Calculated properties

When the gas-phase ligand exchange MoO2F2 + SiCl4 → MoO2ClF + SiCl3F is calculated with transition-state theory with Eckart tunneling on r²SCAN-D4//ωB97X-D3(BJ) (remark: not checked against measurements), the log₁₀[k_∞(100 °C)/(cm³ molec⁻¹ s⁻¹)] is -23.8, the log₁₀[k_∞(200 °C)/(cm³ molec⁻¹ s⁻¹)] is -21.9, the log₁₀[k_∞(300 °C)/(cm³ molec⁻¹ s⁻¹)] is -20.7 and the log₁₀[k_∞(400 °C)/(cm³ molec⁻¹ s⁻¹)] is -19.8.
We ran transition-state theory with Eckart tunneling on PW6B95-D3(BJ)//ωB97X-D3(BJ) on the homogeneous gas reaction in which PtF6 and In(CH3)3 swap ligands to yield Pt(CH3)F5 and In(CH3)2F (remark: not checked against measurements; in ωB97M-V at 300 °C it's limited by collisions, so only an upper bound; one step's saddle wasn't found in DFT; overstated, as the saddle lies below the reactants; the pair may be trapped as a complex; strong spin-orbit coupling is left out) and found that its log₁₀[k_∞(100 °C)/(cm³ molec⁻¹ s⁻¹)] is -9.7, its log₁₀[k_∞(200 °C)/(cm³ molec⁻¹ s⁻¹)] is -9.6, its log₁₀[k_∞(300 °C)/(cm³ molec⁻¹ s⁻¹)] is -9.6 and its log₁₀[k_∞(400 °C)/(cm³ molec⁻¹ s⁻¹)] is -9.5.